Computed values

| crystal | symmetry | system | theory | remark | result |
|---|---|---|---|---|---|
| ZnGaInO4 | P2/m | N_O-Sn_In pair, an ordered alloy | hybrid DFT (HSE06) | N_O–Sn_In(+5) may not be converged | magnetic moment (q = +5) 1 μB |
| polar orthorhombic HfO2 | Pca21 | Si_Hf-Va_Hf pair | hybrid DFT (HSE06) | the host may rearrange around Si_Hf–v_Hf(-2) | magnetic moment (q = -2) 0 μB |
| wurtzite GaN | - | Li_Ga-Be_i pair | hybrid DFT (HSE06) | Li_Ga–Be_i can rearrange into a lower defect | magnetic moment (q = +1) 1 μB |
| ordered Hf0.5Zr0.5O2 | Pc | F_O-Va_Zr pair, an ordered alloy | hybrid DFT (HSE06) | the host may rearrange around F_O–v_Zr(0); F_O–v_Zr can rearrange into a lower defect | magnetic moment (q = 0) 1 μB |
| beta-Si3N4 | - | C_Si-Ti_Si pair | hybrid DFT (HSE06) | - | magnetic moment (q = +1) 1 μB; magnetic moment (q = 0) 0 μB; magnetic moment (q = -1) 1 μB; magnetic moment (q = -3) 1 μB |
| zinc-blende GaAs | F-43m | Be on Ga's site next to C on As's site | hybrid DFT (HSE06) | - | magnetic moment (q = -2) 0 μB |
| α-Al2O3 | R-3c | Cl_O-Va_O pair | hybrid DFT (HSE06) | the host may rearrange around Cl_O–v_O(-1) | magnetic moment (q = -1) 0 μB |
| diamond-cubic Ge | Fd-3m | As on Ge's site next to interstitial F | hybrid DFT (HSE06) | - | magnetic moment (q = 0) 0 μB |
| baddeleyite (ZrO2) | - | Nb_Zr-Va_O pair | hybrid DFT (HSE06) | - | magnetic moment (q = +3) 0 μB; magnetic moment (q = +2) 1 μB; magnetic moment (q = +1) 0 μB; magnetic moment (q = 0) 1 μB; magnetic moment (q = -1) 2 μB; magnetic moment (q = -2) 1 μB |
| diamond cubic Si | Fd-3m | Al_Si-Ge_Si pair | hybrid DFT (HSE06) | - | magnetic moment (q = -1) 0 μB |
| c-BAs | - | Si_B-Va_B pair | hybrid DFT (HSE06) | another spin is within 0.1 eV | magnetic moment (q = +1) 1 μB |
| fluorite CaF2 | - | Va_Ca-H_i pair | hybrid DFT (HSE06) | - | magnetic moment (q = 0) 1 μB; magnetic moment (q = -1) 0 μB |
| 2H-MoS2 | - | F_S-Va_S pair | hybrid DFT (HSE06) | F_S–v_S(+1) has its parts in two layers | magnetic moment (q = +1) 0 μB |
| ZrSiO4 | I41/amd | Al on Si's site next to La on Zr's site | hybrid DFT (HSE06) | - | magnetic moment (q = -1) 1 μB; magnetic moment (q = -2) 0 μB |
| cuprite Cu2O | - | Mg_Cu-Mg_Cu pair | hybrid DFT (HSE06) | - | magnetic moment (q = +2) 0 μB |
| HfSiO4 | I41/amd | La on Hf's site next to P on Si's site | hybrid DFT (HSE06) | - | magnetic moment (q = +1) 1 μB; magnetic moment (q = 0) 0 μB; magnetic moment (q = -2) 0 μB |